First-principles data

Crystal, Symmetry, Case, Method, Calculated E_g (direct) [eV]
hexagonal MoSeTe, P63mc, "biaxial ε_∥ = -1.6%, (0001) plane", GW (G₀W₀@PBE), 1.508
rhombohedral Zn2SnGeO6, R3, -, HSE06@PBE, 3.507
SnGe2Te3, Immm, -, HSE06@PBE, 0.347
MoSTe, -, "atomically thin sheet, +2% uniaxial strain along the shortest lattice vector", HSE06@PBE, 1.767